Computed values

Calculations on neutral V_Te (next to 3 Mo) in trigonal WMoSe₂Te₂ [P3m1, no. 156] (24 atoms per supercell) with rev-vdW-DF2 (remark: doubtful) yield a net magnetic moment of the simulation cell (spin only) of 0.120 Bohr magnetons and a maximum local spin moment of 0.038 Bohr magnetons.
Calculations on Cu4Bi3SbS8 [Pm] with DFT (LDA) (remark: doubtful: it includes the strain energy of another functional's geometry) yield a heat of formation of -0.36 eV atom⁻¹.
Calculations on the (100) tetragonal YPt₂Si₂ surface [P4/nmm, no. 129] (d_slab = 6.3 Å) with PET-MAD-S 1.6 (machine-learned potential) yield an E_surf of 1.47 J/m2.
With r2SCAN+D3(BJ), we obtain for a two-dimensional structure of monoclinic Sn₃SSe₅ [Cm, no. 8] (2 layers thick) (remark: doubtful) an E_vac − E_CBM of 5.19 eV.
With DFT-PBEsol, we obtain for neutral P_N (site 1 of 5) in trigonal Al₆N₅P [P3m1, no. 156] (36 atoms per supercell) a mean outward NN displacement Δr around the defect of 0.330 Å and a largest atomic shift in the host crystal of 0.675 Å.
Calculations on the (100) tetragonal LiMnPO₄ surface [I-4, no. 82] (d_slab = 9.7 Å) with DFT-PBEsol yield a magnetic moment per atom of 0.71 Bohr magnetons per atom.
With DFT-PBE, we obtain for a (11-20) slab of CaMg (t_film ≈ 7 Å, surface ∥ parent {110}_cubic, outermost Ca → Sr) an average nearest-neighbor distance ⟨d_NN⟩ of 3.326 Å, a geometric thickness (center to center of the outermost atoms) of 6.315 Å and a nearest-neighbour distance from a substitution site to the rest of the slab of 3.639 Å.
Calculations on Cd2MgZnS2Se2 [Fmm2] with DFT-PBEsol yield a harmonic mean of the directional hole effective masses of 0.282 m_e and an enthalpy of mixing ΔH_mix from the Pmm2 end members CdZnSSe and CdMgSSe of 1.198 meV atom⁻¹.